Simulation summary

Formula; Method; Remark; Migration barrier of the pair of substitutional Bi and a vacancy on Cu sites [eV]
Bi migration in bulk fcc Cu; PBEsol; the same calculation in r2SCAN missed its lab check; 0.92